Task: estimate the r2SCAN+rVV10 result for a sheet of PdSeO3 [C2/m] (2 layers).
Answer: ionisation energy 4.99 eV

Task: estimate the PET-OMat-S (machine-learned potential) result for a neutral hydrogen interstitial defect in orthorhombic Hf$_3$ZrRu$_4$ [#47] (32 atoms per supercell, pure elements as reference).
Answer: defect formation enthalpy ΔH$_f$ 0.15 eV

Q: What does r²SCAN give for orthorhombic Ca$_3$Zn$_4$ (0 1 0) [#71] (slab thickness = 11.1 Å)?
A: The vacuum work function is 3.17 eV.

Q: What does MACE-MPA-0+D3(BJ) (machine-learned potential) give for a lead dopant on a silver site in tetragonal AgHg$_2$AlTe$_4$ [#121] (substitution level 1/4)?
A: The substitution energy is 0.76 eV.

Task: estimate the r²SCAN result for monoclinic La$_6$PtSe$_5$ [#12].
Answer: average volume per atom 28.6 Å^3/atom

Q: What does MS-PBEl give for a neutral chromium vacancy (next to 9 Cr and 5 V) in tetragonal V$_3$Cr$_5$ [#123] (32-atom simulation cell)?
A: The density of electronic states g(E) within roughly 0.4 eV on either side of the Fermi level is 0.839 states/eV per atom.

Task: estimate the HSE06 result for a thin film exposing the (10-10) face of MgSc$_2$SnO$_6$ (around 9 Å in thickness, indices relative to the ordered structure's axes).
Answer: calculated direct gap E$_g$,dir 2.673 eV

Task: estimate the optB88-vdW result for trigonal AgMnSe$_2$ (10-10) [#164] (slab thickness = 6.5 Å).
Answer: net magnetization 1.00 Bohr magnetons per atom

Q: What does HSE06 give for a zirconium dopant on a tantalum site in rhombohedral TaWMoCo$_9$ [#160] (substitution level 1/4)?
A: The substitution energy is 0.11 eV.

Q: What does WC give for a substitutional molybdenum atom (site 3 of 3) in open-framework Si (Si24) [#63] (substitution level 1/36)?
A: The total magnetic moment per cell is 2 μB and the maximum site-projected spin moment is 1.390 μB.

Task: estimate the HSE06 result for tetragonal ZrTi$_3$Ge$_2$ (1 0 0) [#107] (slab thickness = 7.4 Å) (remark: doubtful: it includes the strain energy of another functional's geometry).
Answer: surface energy per unit area 2.19 J/m^2

Task: estimate the vdW-DF2 result for a neutral molybdenum-on-aluminum antisite (next to 4 Al, 2 Mo and 6 Ti) in monoclinic Ti$_4$MoAl$_3$ [#8] (32 atoms per supercell, pure elements as reference) (remark: doubtful: it includes the strain energy of another functional's geometry).
Answer: defect formation enthalpy ΔH$_f$ 0.91 eV